Simulation summary

compound	symmetry	functional	r2SCAN high-frequency relative permittivity	experimental value
rock-salt barium oxide	Fm-3m	r2SCAN	3.88	electronic permittivity 3.8 (rock-salt)